Compound  System  Method  Work function Φ of the adsorbate/substrate system [eV]
Pt(111) (clean surface)  intact adsorbed hexafluoroacetylacetone (enol), 0.94 nm⁻² coverage  r2SCAN on r2SCAN+rVV10 geometries  5.86